Computed values

Within r2SCAN+rVV10, two-layer TiGeTe is found to have an out-of-plane interlayer force constant per unit area of 37.1 GPa/nm, a shear-mode force constant per unit area of 34.4 GPa/nm and an interlayer gap between outermost atomic planes of 2.99 Å.
monoclinic Al2O3(100) deposited on tetragonal BaSrTi2O6(110) [perovskite (100)] was studied in r2SCAN+rVV10 with HSE06 band edges, where its valence band discontinuity ΔEv (positive if higher in Al2O3) equals -0.0474 eV and its conduction band discontinuity ΔEc (positive if higher in Al2O3) equals 3.29 eV.
Pm-3m NbRh3(100) on R3m GeTe(11-20) was studied in r2SCAN+rVV10, where its shortest interfacial contact distance equals 2.35 Å and its dipole potential step across the interface equals -0.0653 eV.
Within r2SCAN+rVV10, the hexagonal WN(10-10)/cubic BeSe(110) interface (remark: this method failed a lab check: work of separation) is found to have an interface separation energy of 0.328 J m-2.